First-principles data

Compound & Space group & System & Functional & Remark & Result \\
\hline
σ-nickel pyrophosphate & P2$_{1}$/c & +2% equibiaxial strain in (001), other strain components zero & HSEsol & not the ground state & largest spin moment on one atom 1.765 μB \\
Pb3Ge3WO12 & R3 & +1% biaxial strain in the (0001) plane & GGA-PBEsol & - & strain normal to the (0001) plane -0.740 % \\